Simulation summary

Within rev-vdW-DF2, (benzene)(1,3-cyclohexadiene)ruthenium adsorbed on bare Ru(0001) (coverage 0.99 × 10¹⁴ cm⁻², molecular state) (remark: partly dissociated, with a bond stretched by over 18%; at best metastable, as a reacted form is lower in r2SCAN+rVV10) is found to have a minimum Ru_ads–Ru_surf bond length of 2.62 Å.